First-principles data

| crystal | symmetry | system | functional | lowest optical-branch frequency at the BZ center (negative for an imaginary mode) [1/cm] |
|---|---|---|---|---|
| In2TeSe | Cm | +3% uniaxial strain along [010], other dimensions held | HSE06+D3 | 61.15 |